{"formula": "H-passivated 4H-SiC(0001̄), one H per surface C, after H→I exchange of 6.1 atoms per nm²", "case": "removal of one surface atom as SiI4(g), 0.98 nm² cell", "xc": "RPBE//r²SCAN+rVV10", "remark": "not checked against measurements; an upper bound; on the hexagonally stacked one of this polytype's two terraces", "energy required for removal at the least strongly held site found, any ligands being taken from the surface [eV]": 0.95}
{"formula": "Br-covered GaAs(110) at a coverage of 4.4 Br atoms/nm², starting from the clean surface", "case": "removal of one surface atom as GaBr3(g), 1.35 nm² cell", "xc": "HSE06//r²SCAN+rVV10", "remark": "not checked against measurements; a rebuilt layer, which a real surface needn't reach; an upper bound", "energy required for removal at the least strongly held site found, any ligands being taken from the surface [eV]": 2.61}
{"formula": "I-covered TiN(100) at a coverage of 5.6 I atoms/nm², starting from the clean surface", "case": "removal of one surface atom as TiI(g), 0.71 nm² cell", "xc": "rev-vdW-DF2//r²SCAN+rVV10", "remark": "not checked against measurements; an upper bound", "energy required for removal at the least strongly held site found, any ligands being taken from the surface [eV]": 8.26}
{"formula": "reconstructed NH₂-bearing α-cristobalite SiO₂(101) carrying 3.7 adsorbed HF per nm²", "case": "removal of one surface atom as SiF4(g), 1.63 nm² cell", "xc": "HSE06//r²SCAN+rVV10", "remark": "not checked against measurements; an upper bound; the surface is metastable, as it has a lower form", "energy required for removal at the least strongly held site found, any ligands being taken from the surface [eV]": 9.47}
{"formula": "hydroxylated α-Al2O3(1-102), with 4.1 terminal OH and 4.1 bridging OH per nm², after adsorbing 0.8 HF per nm²", "case": "removal of one surface atom as H2O(g), 1.22 nm² cell", "xc": "rev-vdW-DF2//r²SCAN+rVV10", "remark": "not checked against measurements; an upper bound; the starting surface has a lower form", "energy required for removal at the least strongly held site found, any ligands being taken from the surface [eV]": 1.68}
{"formula": "pristine CoSi₂(111) slab with Si-Co-Si trilayer termination after Br adsorption at 0.9 per nm²", "case": "removal of one surface atom as Co(g), 1.10 nm² cell", "xc": "RPBE//r²SCAN+rVV10", "remark": "not checked against measurements; an upper bound", "energy required for removal at the least strongly held site found, any ligands being taken from the surface [eV]": 5.46}
{"formula": "niobium (110) surface, bare before adsorption, with 6.5 × 10¹⁴ I atoms/cm² adsorbed", "case": "removal of one surface atom as NbI3(g), 0.92 nm² cell", "xc": "r²SCAN+rVV10", "remark": "not checked against measurements; an upper bound", "energy required for removal at the least strongly held site found, any ligands being taken from the surface [eV]": 8.49}
{"formula": "initially bare ZrN(100), after replacing 7.2 N per nm² by O", "case": "removal of one surface atom as ZrO2(g), 0.84 nm² cell", "xc": "RPBE//r²SCAN+rVV10", "remark": "not checked against measurements; an upper bound", "energy required for removal at the least strongly held site found, any ligands being taken from the surface [eV]": 6.25}
{"formula": "initially bare W(110), after adsorbing 4.7 Br per nm²", "case": "removal of one surface atom as WBr4(g), 0.85 nm² cell", "xc": "rev-vdW-DF2//r²SCAN+rVV10", "remark": "not checked against measurements; an upper bound", "energy required for removal at the least strongly held site found, any ligands being taken from the surface [eV]": 10.52}
{"formula": "gold (100) surface, bare before adsorption, with 17.8 × 10¹⁴ F atoms/cm² adsorbed", "case": "removal of one surface atom as AuF(g), 1.34 nm² cell", "xc": "RPBE//r²SCAN+rVV10", "remark": "not checked against measurements; a rebuilt layer, which a real surface needn't reach; an upper bound", "energy required for removal at the least strongly held site found, any ligands being taken from the surface [eV]": 1.49}
{"formula": "Si0.5Ge0.5(100)-(2×1), with one H on each dimer atom, after adsorbing 19.6 O per nm²", "case": "removal of one surface atom as GeO(g), 1.23 nm² cell", "xc": "RPBE//r²SCAN+rVV10", "remark": "not checked against measurements; a rebuilt layer, which a real surface needn't reach; an upper bound; one random arrangement of the alloy", "energy required for removal at the least strongly held site found, any ligands being taken from the surface [eV]": 3.60}
{"formula": "bare tetragonal SrTiO₃(001), SrO-ended, after 2.5 O per nm² were each replaced by 2 Br", "case": "removal of one surface atom as SrBr2(g), 1.21 nm² cell", "xc": "RPBE//r²SCAN+rVV10", "remark": "not checked against measurements; a rebuilt layer, which a real surface needn't reach; an upper bound", "energy required for removal at the least strongly held site found, any ligands being taken from the surface [eV]": 2.25}
{"formula": "AlN(101̄0) with OH singly capping each uppermost Al and H singly capping each uppermost N, at an adsorbed HCl loading of 8.6 per nm²", "case": "removal of one surface atom as AlCl3(g), 0.93 nm² cell", "xc": "r²SCAN+rVV10", "remark": "not checked against measurements; a rebuilt layer, which a real surface needn't reach; an upper bound; the starting surface has a lower form", "energy required for removal at the least strongly held site found, any ligands being taken from the surface [eV]": 2.87}
{"formula": "HF/α-MoO₃(010) adsorption system (7.0 molecules nm⁻², initially clean surface)", "case": "removal of one surface atom as H2O(g), 1.29 nm² cell", "xc": "HSE06//r²SCAN+rVV10", "remark": "not checked against measurements; a rebuilt layer, which a real surface needn't reach; an upper bound; the slab may be too thin", "energy required for removal at the least strongly held site found, any ligands being taken from the surface [eV]": 0.80}
{"formula": "silver (111) surface, bare before adsorption, with 6.9 × 10¹⁴ O atoms/cm² adsorbed", "case": "removal of one surface atom as AgO(g), 0.86 nm² cell", "xc": "r²SCAN+rVV10", "remark": "not checked against measurements; a rebuilt layer, which a real surface needn't reach; an upper bound", "energy required for removal at the least strongly held site found, any ligands being taken from the surface [eV]": 4.57}
{"formula": "iridium (100) surface, bare before adsorption, with 10.2 × 10¹⁴ I atoms/cm² adsorbed", "case": "removal of one surface atom as IrI3(g), 1.18 nm² cell", "xc": "rev-vdW-DF2//r²SCAN+rVV10", "remark": "not checked against measurements; a rebuilt layer, which a real surface needn't reach; an upper bound", "energy required for removal at the least strongly held site found, any ligands being taken from the surface [eV]": 3.11}